First-principles data

## InGa₂Al₃P₆ [P4̄m2, no. 115], Pb substitutional on Ga, 1 in 4
DFT-r2SCAN results
lattice parameter a: 3.957 Å
cell parameter along the c axis: 16.85 Å
average distance from the dopant site to its 4 nearest neighbors: 2.684 Å
atomic volume change ΔΩ/Ω0: 3.432 %